First-principles data

SrAu<sub>2</sub>S<sub>2</sub> (I4<sub>1</sub>/amd, No. 141), substitutional phosphorus on the sulfur site (P<sub>S</sub>) by r2SCAN+rVV10 with HSE06 band edges -> donor level (0/+1) above E<sub>v</sub> 0.51 eV, donor ionization energy (0/+1) 1.92 eV, acceptor ionization energy (−1/0) 0.97 eV, acceptor level (−1/0) below E<sub>c</sub> 1.45 eV